Within r²SCAN, a tetragonal Cu2ZnTiTe4(211) slab [P-42m] (remark: may be polar) is found to have a γ<sub>surf</sub> of 0.46 J/m².
The (001) surface of Mg4Be16Se17S3 [P-4m2] was studied in r2SCAN+rVV10, where its γ<sub>surf</sub> equals 1.30 J/m².